Computed values

DFT-PBEsol run on InGaAlN3 (P21), (001) surface, 9.8 Å film finished: surface energy = 2.0 J/m2
PET-OMat-S (machine-learned potential) run on Ge, (111) surface, 13.0 Å film, hydrogen-capped finished: surface energy relative to the bulk and H2 molecules = 0.219 J/m²
PBE+D3(BJ) run on MoSTe (R3m), two-dimensional (2D) nanosheet, 1 layer (remark: doubtful) finished: ionization energy = 4.4 eV
DFT-r2SCAN run on Pb3Cd2Se5 (C2/m), (010) surface, 9.0 Å film finished: surface energy = 0.3 J/m2
DFT-r2SCAN run on S (Cmmm), (001) surface, 7.7 Å film (remark: doubtful: it includes the strain energy of another functional's geometry) finished: surface energy = 0.1 J/m2
PET-OMAD-S (machine-learned potential) run on Ti8AlVC3N3 (P3m1) finished: elastic constant C44 = 68.32 GPa, highest zone-centre vibration of the computed cell = 671.8 cm⁻¹, energy of mixing from Ti8Al2C3N3 and Ti8V2C3N3 in the P3m1 structure = 3.006 meV/atom
DFT-HSE06 run on HfTiSi2, (100)-oriented film, about 7 Å thick (on the ordered crystal's own axes), with Ta for the outermost Ti finished: calculated band gap = 0.0 eV
DFT-r2SCAN run on In3Ga2Al3N8 (Pm), carbon atom occupying a nitrogen lattice site (site 5 of 8), 12.5% C finished: calculated gap between filled and empty levels = 0.000 eV
r2SCAN+SOC run on HfTa2Nb2C5 (Cm), neutral C vacancy (next to 3 Nb and 3 Ta), 30-atom cell, from the pure elements (remark: doubtful: it includes the strain energy of another functional's geometry) finished: formation energy = 0.1 eV
r2SCAN+D3(BJ) run on Cd2In3GaS8 (C2) finished: mean electron effective mass = 0.22 m_e
rev-vdW-DF2 run on LaY (R3m), (11-20) surface, 7.4 Å film finished: density of states within about 0.2 eV of the Fermi level = 1.598 states/eV per atom
DFT-PBEsol run on gamma-TiAl (P4/mmm), (110) surface, 8.0 Å film finished: density of states within about 0.2 eV of the Fermi level = 1.064 states/eV per atom
DFT-HSE06 run on MoSe2, iron atom occupying a molybdenum lattice site in a sheet, 25% Fe (remark: doubtful: the k-points may have missed a band edge, or a crossing of bands) finished: calculated widest gap near the Fermi level = 0.336 eV, calculated gap between filled and empty levels = 0.336 eV
optB88-vdW run on Janus PtSSe (remark: doubtful) finished: density of states within about 0.4 eV of the Fermi level = 0.188 states/eV per atom
optB86b-vdW run on MoGe2 (Pnma), (100) surface, 12.6 Å film finished: calculated band gap = 0.0 eV; vs experiment: bulk MoGe2 (phase not stated): band gap = 0 eV (metallic, no gap)
DFT-r2SCAN run on AlBN2 (P3m1), Si substituting for B (site 1 of 4), 25% Si finished: lattice constant a = 2.880 Å, lattice constant c = 19.25 Å, mean distance from the doped site to its 4 nearest neighbours = 1.873 Å, change in volume per atom = 5.859 %
DFT-PBEsol run on GaSb, (110) surface, 6.6 Å film finished: ionization energy = 4.5 eV; vs experiment: ionisation energy = 4.79 eV (single crystal, (110) face, 1x1 surface)
DFT-PBE run on RuAl (P4/mmm), Ga substituting for Al, under +3% of biaxial strain in the (001) plane, 25% Ga finished: density of states within about 0.4 eV of the Fermi level = 0.789 states/eV per atom
DFT-r2SCAN run on triclinic Mg2B2O5, gallium atom occupying a magnesium lattice site (site 2 of 2), 12.5% Ga finished: calculated widest gap near the Fermi level = 3.150 eV, calculated gap between filled and empty levels = 0.443 eV
PBE+D3(BJ) run on Zr2Se3S (Cm), two-dimensional (2D) nanosheet, 1 layer finished: formation energy = -1.3 eV/atom
DFT-PBE run on orthorhombic tridymite (SiO2) (C2221), neutral silicon vacancy, 36-atom cell, Si-rich (remark: doubtful: it includes the strain energy of another functional's geometry) finished: formation energy = 14.1 eV
DFT-PBEsol run on monoclinic InGaO3 (C2/m), (100) surface, 12.7 Å film finished: surface energy = 0.5 J/m2
DFT-PBE run on MgZnS2 (Pmc21) finished: volume = 22 Å³/atom
revPBE+D3 run on Ga3AlN4 (P3m1), neutral gallium interstitial, 32-atom cell, from the pure elements (remark: doubtful: it includes the strain energy of another functional's geometry) finished: formation energy = 9.4 eV
rev-vdW-DF2 run on Ge2SSe (Pmc21), sheet, 4 layers finished: cleavage energy = 0.5 J/m2
DFT-r2SCAN run on MgSnSb2 (R3m), indium atom occupying a tin lattice site, 1 in 7 finished: substitution energy = -0.2 eV
HSE06@PBE run on SnSiO4 (Cmmm), (010) surface, 6.4 Å film finished: electron affinity = 5.5 eV
DFT-PBE run on Ga2NAs (R3m), neutral copper interstitial, 28-atom cell finished: largest shift of a host atom = 0.620 Å
PBE+D3(BJ) run on Al4TeSe2S (P3m1), neutral sulfur vacancy, 32-atom cell, from the pure elements finished: formation energy = 4.1 eV
PBE+D3(BJ) run on Sn2SSe3 (Pm), two-dimensional (2D) nanosheet, 1 layer finished: mean distance to the nearest neighbour = 2.663 Å, height between the outermost atoms = 3.234 Å, lattice constant a = 3.787 Å, lattice constant b = 6.549 Å
DFT-r2SCAN run on Ta2Nb3TiC6 (Pm), chlorine atom occupying a carbon lattice site (next to 1 Nb, 4 Ta and 1 Ti), 8.33% Cl finished: lattice constant a = 5.523 Å, lattice constant b = 3.201 Å, lattice constant c = 7.830 Å, mean distance from the doped site to its 6 nearest neighbours = 2.501 Å, change in volume per atom = 4.391 %
DFT-PBE run on ilmenite-type MnNiO3 (R-3), (0001) surface, 18.2 Å film (remark: not the ground state; doubtful) finished: net magnetic moment = 0.8 μB/atom